DFT results

With r²SCAN, we obtain for the Pd2AgCu3 (101) surface [P4/mmm, #123] (8.5 Å film) a work function of 4.45 eV.

With r2SCAN+D3(BJ), we obtain for Br replacing I in NaH2I [P21/m, #11] (1 in 8) a lattice constant a of 4.375 Å, a lattice constant b of 4.405 Å, a lattice constant c of 9.377 Å, a mean distance from the doped site to its 5 nearest neighbours of 2.966 Å and a change in volume per atom of -2.102 %.